DFT results

rock-salt NbC (Fm-3m) by AM05 → density of states within about 0.2 eV of the Fermi level 0.360 states/eV per atom, mean Fermi velocity 8.214 10⁵ m/s
Nb4P2O (P-6m2), on the lattice of V4P2O by LDA → density of states within about 0.2 eV of the Fermi level 0.633 states/eV per atom
ordered Cd0.75Zn0.25 (#221) by LAK → density of states within about 0.2 eV of the Fermi level 0.352 states/eV per atom
Li2AgIn (F-43m) by AM05 → density of states within about 0.2 eV of the Fermi level 0.327 states/eV per atom, mean Fermi velocity 10.22 10⁵ m/s
TaMoS2Te2 (#156) by WC → density of states within about 0.2 eV of the Fermi level 0.583 states/eV per atom
rock-salt VN (Fm-3m) by WC → density of states within about 0.2 eV of the Fermi level 0.816 states/eV per atom, mean Fermi velocity 4.593 10⁵ m/s
Zr4InAlN2 (P-6m2), +2% biaxial strain in the (0001) plane by PBE → density of states within about 0.2 eV of the Fermi level 0.381 states/eV per atom
HfTiW2Si4 (#6) by r2SCAN → density of states within about 0.2 eV of the Fermi level 0.568 states/eV per atom